Computed values

r2SCAN+rVV10 run on La4ThP5 (I4/m) finished: interband ε2 (3 eV) = 7.5, interband ε2 (5 eV) = 6.9
r2SCAN run on Mg4In5Ga (P4/mmm, No. 123) finished: interband ε2 (0.5 eV) = 126, interband ε2 (0.75 eV) = 57, interband ε2 (1 eV) = 57, interband ε2 (1.25 eV) = 42, interband ε2 (1.5 eV) = 42, interband ε2 (2 eV) = 19